First-principles data

compound & space group & case & experiment & method & remark & result \\
\hline
Ca3AsBr3 & Pm-3m, no. 221 & - & - & optB88-vdW & - & formation enthalpy -2.23 eV/atom \\
Pt2AuCu & P4/mmm, no. 123 & - & - & r²SCAN+SOC & - & electronic density of states near the Fermi level (within about 0.2 eV) 0.848 states/eV per atom \\
NbRuCuAl & F-43m, no. 216 & - & - & DFT (r2SCAN) & - & bulk modulus 202 GPa \\
face-centered cubic Rh & - & - & bulk modulus 269 GPa & PET-OMAD-S (machine-learned potential) & - & bulk modulus 275 GPa \\
ScNbO4 & Pnc2, no. 30 & - & - & MVS & doubtful & average electron effective mass 2.68 m_0 \\
Li2Lu2STe3 & C2, no. 5 & - & - & hybrid DFT (HSE06) & doubtful: it includes the strain energy of another functional's geometry & formation enthalpy -1.38 eV/atom \\
VMoSi2 & Pmm2 & - & - & PET-OMAD-S (machine-learned potential) & - & lowest zone-centre optic mode frequency (negative when imaginary) 155.3 cm⁻¹ \\
Li3H3I2ClBr3 & Cm, no. 8 & - & - & DFT-PBEsol & - & volume per atom 24.5 Å3/atom \\
CuCd2GaS4 & I-4 & - & - & MVS & - & hole effective mass (harmonic mean over directions) 0.612 m_0 \\
Pb3Ge7 & R3m & - & - & r²SCAN+rVV10 & - & formation enthalpy 0.19 eV/atom \\
Al3BP3As & Pmm2 & - & - & HSE03+SOC & - & volume per atom 18.7 Å3/atom \\
Sr4O2SBr2 & C2/m, no. 12 & - & - & DFT-PBEsol & - & lowest zone-centre optic mode frequency (negative when imaginary) 34.01 cm⁻¹; mean electronic dielectric constant ε∞ 3.733; n∞ (orientational average) 1.932 \\
InGa2Al3P6 & P3m1, no. 156 & - & - & vdW-DF3-opt2 & - & volume per atom 21.4 Å3/atom \\
MgV2O2F8 & C2/m, no. 12 & - & - & DFT (LDA) & - & volume per atom 13.1 Å3/atom \\
La2SH4 & R-3m, no. 166 & - & - & r²SCAN+SOC & doubtful & average electron effective mass 0.84 m_0 \\
ZrSiO4 & Pnc2, no. 30 & same cell size and shape as TiSiO4 & - & DFT (r2SCAN) & - & average nearest-neighbour interatomic distance 1.717 angstrom; average of the 6 shortest interatomic distances from the Zr site 2.039 angstrom \\
HgSn2Se2Te & P3m1, no. 156 & - & - & optB86b-vdW & doubtful: it includes the strain energy of another functional's geometry & formation enthalpy -0.30 eV/atom \\
Fe2Pd & Fd-3m & - & - & DFT (r2SCAN) & - & calculated energy gap 0.00 eV \\
rhombohedral Bi & R-3m, no. 166 & uniaxial [1-100] strain of +3% & - & DFT (LDA) & doubtful: it relaxed to a cell whose proportions differ from the given one's by over 8% & electronic density of states near the Fermi level (within about 0.2 eV) 0.085 states/eV per atom; strain energy 0.187 meV/atom; longitudinal stress in uniaxial tension (+) or compression (−) -0.083 GPa \\
YAgS2 & P-421m & - & - & DFT-PBEsol & - & average electron effective mass 0.46 m_0 \\
Li4NCl & R-3m, no. 166 & under biaxial strain of +1% in the (0001) plane & - & DFT (LDA) & - & volume per atom 12.1 Å3/atom \\
BaPdCdGa & R3m, no. 160 & uniaxial [0001] strain of +2% & - & DFT-PBEsol & - & electronic density of states near the Fermi level (within about 0.2 eV) 0.608 states/eV per atom; average electron speed at the Fermi level 4.859 10⁵ m/s; strain energy 1.074 meV/atom; longitudinal stress in uniaxial tension (+) or compression (−) 0.738 GPa \\
Sc3W2Se & Immm & - & - & DFT-PBEsol & - & formation enthalpy 0.15 eV/atom \\
Ti2V & Cmcm, no. 63 & - & - & DFT-PBEsol & - & formation enthalpy 0.11 eV/atom \\
LaInSe2 & P21/m & - & - & HSE12 & - & calculated energy gap 1.75 eV \\
beta-Sn3N4 & - & - & Sn3N4 (γ, spinel, Fd-3m): bulk modulus 149 GPa (equation of state) & DFT-PBEsol & - & bulk modulus 114 GPa \\
RhSi2 & Fm-3m & - & - & HISS & - & volume per atom 14.6 Å3/atom \\
Hf2GaBi3 & P-4m2, no. 115 & at a pressure of 3 GPa & - & DFT (r2SCAN) & - & lowest zone-centre optic mode frequency (negative when imaginary) 61.30 cm⁻¹ \\
Ti6Mn3Tl2In & Cmmm, no. 65 & - & - & rSCAN & - & electronic density of states near the Fermi level (within about 0.4 eV) 0.580 states/eV per atom \\
Ba6S5Te & C2/m, no. 12 & [001]–[010] shear strain: +6.75% & - & PET-MAD-S 1.6 (machine-learned potential) & - & strain energy 11.84 meV/atom; shearing stress 1.638 GPa \\
SrNi2Si2 & I4/mmm, no. 139 & - & - & DFT-PBEsol & - & electrical resistivity at 300 K 23.4 micro-ohm cm \\
Mn2Ge & P63/mmc, no. 194 & under biaxial strain of +0.5% in the (0001) plane & - & OFR2 & - & electronic density of states near the Fermi level (within about 0.2 eV) 0.736 states/eV per atom; degree of spin polarisation around EF -11.63 %; largest single-site spin moment (m_max) 2.668 Bohr magnetons; strain energy 0.770 meV/atom; mean in-plane normal stress in the tension-positive convention 2.160 GPa \\